Computed values

SevenNet-l3i5 (machine-learned potential) run on CoGeRuSi (space group #4) finished: formation energy = -0.42 eV/atom
DFT-PBE run on Cd5S3Se2 (space group #160), (11-20) facet, 8.5 Å film finished: IP = 5.89 eV
DFT-PBEsol run on B3P2Sb (space group #119) finished: unit-cell edge length a = 3.353 Å, lattice constant c = 14.38 Å, density = 4.439 g/cm3, average nearest-neighbor distance = 2.025 Å, average distance d_avg from Sb to the 4 nearest atoms = 2.202 Å
DFT-HSE06 run on B2NP (space group #160), (11-20) facet, 5.8 Å film finished: IP = 5.94 eV
DFT-PBEsol run on Co6TaW (space group #187), Pt atom occupying a Co lattice site (Pt_Co) (site 1 of 2), 16.7% Pt finished: near-Fermi-level density of states (DOS, window half-width ≈ 0.4 eV) = 0.784 states/eV per atom, spin polarization around the Fermi energy = -13.11 %, net magnetic moment of the simulation cell (spin only) = 1.759 μ_B, maximum site-projected spin moment = 0.500 μ_B
HSEsol run on InS2Sb3Se3Te, 2D form finished: calculated E_gap = 1.17 eV
DFT-PBE run on Ni2SbTe2 (space group P63/mmc), (11-20) surface, 5.8 Å film finished: average nearest-neighbor distance = 2.512 Å, slab thickness between the outermost nuclei = 4.131 Å, minimum interatomic distance = 2.489 Å
DFT-PBEsol run on copper, slab cut parallel to the (111) plane, about 10 Å thick, with Au for the outermost Cu (remark: doubtful) finished: vacuum work function = 5.03 eV
DFT-PBE run on MoN2Ti3 (space group #44), (010) facet, 6.3 Å film finished: average nearest-neighbor distance = 2.015 Å, slab thickness between the outermost nuclei = 4.463 Å, minimum interatomic distance = 1.954 Å
AM05 run on rock salt lead(II) selenide (space group #225) finished: bulk modulus K = 50 GPa; vs measured: bulk modulus 47.7 GPa (cubic, from elastic constants)
DFT-PBE run on MgO2Zn (space group #31), Fe atom occupying a Zn lattice site (Fe_Zn), 1 in 8 finished: unit-cell edge length a = 3.315 Å, unit cell dimension b = 5.667 Å, lattice constant c = 5.239 Å, average distance from the dopant site to its 4 nearest neighbors = 2.008 Å, volumetric strain based on volume per atom = 0.194 %
PBE+D3(BJ) run on Ga2NP (space group R3m), (11-20) surface, 3.6 Å film finished: IP = 5.69 eV